Calculated properties

Calculations on Co(0001) (FM state) with C on one Co site 4.0 Å deep (C relaxes off the site) with RPBE on rescaled rev-vdW-DF2 geometries (remark: the same calculation in rev-vdW-DF2 missed its lab check on pure metals) yield a substitution energy (C taken from gaseous CH4 minus 2 H2, Co returned to ferromagnetic solid Co) of 3.77 eV.

Calculations on gaseous HfH3⁺ (singlet, cation of: hafnium trihydride) with ωB97X-D3(BJ) yield a Hirshfeld charge on the Hf atom of 1.30 e and a Hirshfeld charge on each H atom of -0.10 e.

Calculations on a Zn atom (bonded to 4 O at 1.92 to 1.99 Å) (the higher in coupling of 2 such) in InGaZnO$_4$ (amorphous, low density, 5.53 g/cm³) (defect-free, quenched sample 6) with HSE06 on r²SCAN geometries (remark: such values missed their lab check; a learned potential made the glass) yield a quadrupole coupling C_Q of ⁶⁷Zn of -8.2 MHz.

With PBE0-D3(BJ)//ωB97X-D3(BJ), we obtain for the gas-phase ion-pair formation e⁻ + SiBr(NMe2)2 → Si(NMe2)2⁺ + Br⁻ + e⁻ (remark: not checked against measurements) a thermochemical threshold energy at 0 K of 6.49 eV.

Calculations on cation–anion codoped Pca2₁ HfO$_2$ (Ta on 3.12% of cation sites, N on 1.56% of anion sites) (stress-free, one quasi-random Hf31TaO63N cell, single domain, axis 1 the long one and 3 along the polarization as counted from fluorite) with r2SCAN (remark: not checked against measurements) yield an elastic constant C44 of 97 GPa, an elastic constant C55 of 93 GPa and an elastic constant C66 of 136 GPa.

Calculations on the reaction SiMe3(NMe2) → C5H14NSi* + H* (by C-H scission; SiMe3(NMe2) = (dimethylamino)trimethylsilane) on bare W(110) (1.13 nm² cell, gas at 10 Pa) with transition-state theory on r²SCAN+rVV10 (remark: this method missed its lab check on sticking probabilities; assumes that the H is carried off) yield a log10 of the net rate per site in s⁻¹, ignoring competing reactions (150 °C) of 4.4, a log10 of the net rate per site in s⁻¹, ignoring competing reactions (250 °C) of 4.3, a log10 of the net rate per site in s⁻¹, ignoring competing reactions (350 °C) of 4.3 and a log10 of the net rate per site in s⁻¹, ignoring competing reactions (450 °C) of 4.2.

With ωB97M-V//PBE0-D3(BJ), we obtain for the gas-phase reaction MoCl4 + H2 → MoHCl3 + HCl (remark: not checked against measurements) a reaction enthalpy at 298 K of 87.8 kJ/mol, a Gibbs energy of reaction at 298 K and 1 bar of 76 kJ/mol, a Gibbs energy of reaction at 500 K and 1 bar of 68 kJ/mol and a Gibbs energy of reaction at 700 K and 1 bar of 60 kJ/mol.

With PBE0-D3(BJ)/SMD//B3LYP-D4, we obtain for Ge–Si bond cleavage in Ge(SiH$_3$)$_2$(OH)-SiH$_3$ (a cluster model of SiGe) by HF$_2$⁻ in aqueous solution (3 further explicit waters, etchant at 1 mol/L, direct path with no adduct) (remark: this method missed its lab check; a structure keeps a stray imaginary mode; ωB97M-V's barriers for Ge and SiGe are far above those from measured etch rates) a Gibbs energy barrier at 25 °C (largest rise from the reactants or any minimum reached first) of 153.1 kJ/mol and a log10 of the Eyring rate per bond in s⁻¹ (25 °C, 1 mol/L of etchant) of -14.0.

With r²SCAN+rVV10, we obtain for the etch step (*O)2SiCl2 + HF(g) → (*O)SiCl2F + *OH (HF breaking the Si-O back bond; once the site has reacted with 1 HCl) on α-cristobalite SiO$_2$(101) surface with 4.9 single silanols/nm² (1.63 nm² cell) (remark: charges from the smooth valence density) a Bader charge of the reacting Si atom at the transition state of 3.11 e, a Bader charge of the reacting O atom at the transition state of -1.55 e, a Bader charge of the reacting F atom at the transition state of -0.79 e and a Bader charge of the reacting H atom at the transition state of 0.69 e.

Calculations on EtI adsorbed on hydroxylated anatase TiO2(001), with 4.7 terminal OH per nm² (coverage 0.78 per nm², intact) with r²SCAN+rVV10 (remark: the real surface's reconstruction is left out) yield a shortest bond from adsorbate I to surface Ti of 3.65 Å, a largest change in I-C bond length on adsorption of 0.007 Å, a largest change in C-H bond length on adsorption of -0.004 Å and a largest change in C-C bond length on adsorption of -0.003 Å.

With PBEsol ΔSCF on r²SCAN+rVV10 geometries, we obtain for a C atom (bonded to H and 2 C, and to Ir of the surface; C-C 1.49 to 1.51 Å, C-surface Ir 2.08 Å; one of 2 alike) of intact adsorbed CoCp2 on bare Ir(111) surface (coverage 0.98 per nm²) (remark: not checked against measurements; partly dissociated, with a bond stretched by over 18%) a core-level C 1s binding-energy shift (relative to C bonded to 4 H in gaseous CH4, after adding the adsorbate-free surface's work function) of -1.37 eV.

With ωB97M-V/SMD//B3LYP-D4, we obtain for aqueous C6H18O3Si3 (SMILES C[Si]1(C)O[Si](C)(C)[O:2][Si:1](C)(C)O1, between its mapped atoms) (before any attack) a Si-O Wiberg bond order (bond to the leaving group) of 0.72, an intrinsic atomic orbital charge on the central Si of 1.73 e, an intrinsic atomic orbital charge on the leaving O of -1.01 e, a HOMO energy of -9.817 eV and a LUMO energy (may be a diffuse state) of 0.895 eV.

With r²SCAN-D4//ωB97X-D3(BJ), we obtain for electron attachment to an isolated MoO(OH)$_2$ molecule with dissociation into neutral MoO(OH) and the OH⁻ anion (remark: not checked against measurements; a ground state's spin is unsure) a thermochemical threshold energy at 0 K of 2.73 eV.

With r²SCAN-D4//ωB97X-D3(BJ), we obtain for the loss of H⁻ from SiH$_2$I$_2$ on gas-phase electron attachment to leave neutral SiHI$_2$ (remark: not checked against measurements) a thermochemical threshold energy at 0 K of 2.79 eV.

With ωB97X-D3(BJ), we obtain for gaseous SnMe3(OAc)⁺ (doublet, cation of: (acetato)trimethyltin) a Hirshfeld charge on the Sn atom of 0.71 e, a least positive Hirshfeld charge on one methyl ligand of 0.05 e, a most positive Hirshfeld charge on one methyl ligand of 0.23 e, a Hirshfeld charge on the acetato ligand of -0.04 e, a Hirshfeld spin population on the Sn atom of 0.12 and a lowest Hirshfeld spin population on one methyl ligand of 0.04.

With rev-vdW-DF2, we obtain for BH$_2$ on the (110) surface of molybdenum precovered with 7.1 fluorine atoms per nm² (1.12 nm² cell) (remark: the layer rearranges into a higher form than its reference, and a lower one may exist) a net Bader charge on the adsorbate of -0.66 e, a work function change on adsorption of -0.45 eV and a highest harmonic wavenumber of the adsorbate of 2278 cm-1.

Calculations on a single substitutional Pt impurity in the surface plane of Al(111) with BEEF-vdW on rescaled rev-vdW-DF2 geometries (remark: the same calculation in rev-vdW-DF2 missed its lab check on pure metals; reference state: run without spin, though it may be magnetic) yield a segregation energy (from the like site 4.7 Å deep, negative if this site is favored) of -0.04 eV.

Calculations on the gas-phase ion-pair formation e⁻ + MoCp2Me2 → MoCp2Me⁺ + CH3⁻ + e⁻ with B2GP-PLYP-D3(BJ)//ωB97X-D3(BJ) (remark: not checked against measurements; a ground state's spin is unsure) yield a thermochemical threshold energy at 0 K of 7.92 eV.

With PBEsol ΔSCF on r²SCAN+rVV10 geometries, we obtain for a Hf atom (bonded to 4 Cl, and to O of the surface) of intact adsorbed HfCl4 on bare MgO(100) (coverage 0.71 per nm²) (remark: not checked against measurements; a bond of the surface opens; less sure, as electrons probably drifted into a level that the hole pulls down; less sure for a transition metal in a compound) a core-level Hf 4f7/2 binding-energy shift (relative to Hf bonded to 4 Cl in gaseous HfCl4) of -2.48 eV.

With r²SCAN on r²SCAN+rVV10 geometries, we obtain for the reaction Mg-O + H2O → Mg-OH + H-O of one molecule with one Mg-O bond in MgSiO$_3$ in the amorphous state (mean over 3 typical bonds) (remark: the same calculation in r2SCAN+rVV10 missed its lab check on reaction energies; a learned potential made the glass; the search is unsure in glasses with a metal; many such bonds gave no path; at some sites the attacked bond doesn't fully break; at some sites the product is barely a minimum) a reaction energy (from the free gas and the empty glass, negative if favourable) of 0.70 eV.

Calculations on an isolated pair of neutral Ta and Au atoms (lowest electronic state found, relative to the separate atoms) with scalar-relativistic PBE0 (remark: not checked against measurements; lacks spin-orbit coupling, which matters here) yield an interaction energy (1.8 Å apart) of 5.651 eV, an interaction energy (2 Å apart) of 0.450 eV and an interaction energy (2.2 Å apart) of -1.699 eV.

With r²SCAN+rVV10, we obtain for the head-to-tail 90° domain wall on (101) in tetragonal PbTiO3 (remark: not checked against measurements) a wall energy of 69.5 mJ/m², a barrier for the whole wall to move one step of 8.0 mJ/m², a change in polarization across the wall of 142.2 μC/cm², an expansion across the wall of 1 pm and a largest Bloch-like polar displacement in the wall of 0.000 Å.

Calculations on MoO2Cl2 adsorbed on bare TiC(100) (1.21 nm² cell) with r²SCAN+rVV10 yield a change in the cell's dipole moment on adsorption (positive if its positive end points outward) of -0.49 e Å, a change in work function on adsorption of 0.75 eV, a zero-point correction to the adsorption energy of 0.06 eV and a harmonic entropy of adsorption (250 °C, 1 bar) of -219 J/(mol K).

Calculations on BCl3 adsorbed on bare α-Al2O3(0001) (coverage 0.73 per nm², intact) with r²SCAN+rVV10 (remark: not checked against measurements; at best metastable, as a reacted form is lower in r2SCAN+rVV10; a bond of the surface opens) yield an adsorption energy (negative if bound) of -2.08 eV.

With B2GP-PLYP-D3(BJ)//ωB97X-D3(BJ), we obtain for gaseous SiMe3(SMe) (name: (methanethiolato)trimethylsilane) (remark: not checked against measurements) a vertical ionization energy of 8.61 eV and an adiabatic ionization energy of 8.30 eV.

Calculations on OH/IrAl(110), Al/Ir-terminated surface (1.02 nm² cell) with optB88-vdW//rev-vdW-DF2 (remark: not checked against measurements) yield a mean formation energy per adsorbate (1.0 per nm², against H2O(g) and H2(g)) of -0.66 eV and a mean formation energy per adsorbate (3.9 per nm², against H2O(g) and H2(g)) of -0.73 eV.

With PBEsol ΔSCF on r²SCAN+rVV10 geometries, we obtain for a Ti atom (bonded to 4 N, and to Ru of the surface) of intact adsorbed Ti(NMe2)4 on bare Ru(0001) surface (coverage 0.99 per nm²) (remark: its lab check passed, but had no case like this; its calibration, in a metal, may not carry over; less sure for a transition metal in a compound) a core-level Ti 2p3/2 binding energy (from the Fermi level, calibrated to one measured line) of 454.87 eV.

Calculations on the second transition state in the aqueous cleavage of the Ge-H bond of Ge(GeH3)2F-H (a cluster model of germanium) by HF2⁻ (3 further explicit waters, etchant at 1 mol/L, associative path; at this point: Ge-H breaks and H transfer) with ωB97M-V/SMD//B3LYP-D4 yield a Ge-H Wiberg bond order (bond to the leaving group) of 0.33, an intrinsic atomic orbital charge on the central Ge of 0.86 e and an intrinsic atomic orbital charge on the leaving H of -0.26 e.

With r²SCAN-D4//ωB97X-D3(BJ), we obtain for bond scission in a free Cu(O$_2$CH) molecule yielding Cu and O$_2$CH (remark: not checked against measurements) a bond dissociation energy at 0 K of 3.32 eV.

Calculations on N on O's site in amorphous In-Ga-Zn oxide (In:Ga:Zn = 2:1:2) (Fermi level at the conduction band minimum, against ½N2 and ½O2) with HISS (remark: a learned potential made the glass; not checked against measurements, and a related check on crystals missed) yield a standard deviation over sites of the formation energy (charge +1) of 0.54 eV and a standard deviation over sites of the formation energy (charge -1) of 0.34 eV.

With rev-vdW-DF2, we obtain for the (001) surface of VAl3 [I4/mmm] (outer planes as cut: AlV/Al2/AlV/Al2 at depths of 0.0/2.1/4.1/6.2 Å, axes: 3.8 × 3.8 × 8.3 Å) (remark: not checked against measurements) a work function of 4.58 eV.

With ωB97M-V without VV10//ωB97X-D3(BJ), we obtain for gaseous Zr(OEt)2 (name: diethoxozirconium) (remark: not checked against measurements; a ground state's spin is unsure; spin-contaminated) a mean static electronic polarizability of 22.0 Å³.